Simulation summary

* atomic Ni adsorbed on Ni/Si-terminated NiSi(111) precovered with 13.0 Si per nm², supercell area of 1.16 nm²: rev-vdW-DF2 (remark: this method missed its lab check on clean surfaces) formation energy relative to Ni(s) -0.41 eV, adsorption energy penalty vs. the clean surface (positive = weaker binding) 0.10 eV
* Co(CH3C(O)CHC(CH2)O) adsorbate on the CoAl(110) slab with a terminating layer of Al and Co: rev-vdW-DF2 (remark: this method missed its lab check) formation energy ΔE_f with respect to solid cobalt and gaseous CH4, H2O and H2 4.85 eV